We ran dielectric-dependent PBE0 on amorphous Si0.9Dy0.1O1.95 on 4H-SiC (remark: a learned potential made the glass; 4f levels left out) and found that its calculated insulator gap is 8.87 eV.
We ran dielectric-dependent PBE0 on the amorphous Ga₀.₇Si₀.₃O₁.₆₅/GaN interface (remark: a learned potential made the glass) and found that its calculated insulator gap is 6.03 eV.
We ran dielectric-dependent PBE0 on the amorphous Al₀.₉Ca₀.₁O₁.₄₅/GaN interface (remark: a learned potential made the glass) and found that its calculated insulator gap is 7.08 eV.
We ran dielectric-dependent PBE0 on amorphous Al0.8Si0.2O1.6 on 4H-SiC (remark: a learned potential made the glass) and found that its calculated insulator gap is 7.53 eV.
When the amorphous Ca₀.₆Zr₀.₄O₁.₄/GaN interface is calculated with dielectric-dependent PBE0 (remark: a learned potential made the glass), the calculated insulator gap is 5.79 eV.
We ran dielectric-dependent PBE0 on the amorphous Al₀.₈B₀.₂O₀.₆N₀.₆/GaN interface (remark: a learned potential made the glass) and found that its calculated insulator gap is 5.21 eV.
We ran dielectric-dependent PBE0 on amorphous Ti0.6Ga0.4O1.8 on GaN (remark: a learned potential made the glass) and found that its calculated insulator gap is 5.16 eV.
When amorphous Lu0.9Ti0.1O1.55 on GaN is calculated with dielectric-dependent PBE0 (remark: a learned potential made the glass), the calculated insulator gap is 5.67 eV.
We ran dielectric-dependent PBE0 on amorphous Si0.8Ca0.2O1.8 on 4H-SiC (remark: a learned potential made the glass) and found that its calculated insulator gap is 8.37 eV.
We ran dielectric-dependent PBE0 on the amorphous Si₀.₅Ti₀.₅O₁.₇₁N₀.₁₉/4H-SiC interface (remark: a learned potential made the glass) and found that its calculated insulator gap is 5.58 eV.
When the amorphous Al₀.₈B₀.₂O₀.₃₃N₀.₇₈/GaN interface is calculated with dielectric-dependent PBE0 (remark: a learned potential made the glass), the calculated insulator gap is 4.78 eV.
When the amorphous Hf₀.₇Si₀.₃O₁.₇₁N₀.₁₉/4H-SiC interface is calculated with dielectric-dependent PBE0 (remark: a learned potential made the glass), the calculated insulator gap is 6.13 eV.
We ran dielectric-dependent PBE0 on the amorphous HfTiO₄/4H-SiC interface (remark: a learned potential made the glass) and found that its calculated insulator gap is 5.13 eV.
We ran dielectric-dependent PBE0 on the amorphous GeO₁.₄₅N₀.₃₆/GaN interface (remark: a learned potential made the glass) and found that its calculated insulator gap is 4.93 eV.
When amorphous Hf0.9Er0.1O1.95 on GaN is calculated with dielectric-dependent PBE0 (remark: a learned potential made the glass; 4f levels left out), the calculated insulator gap is 6.08 eV.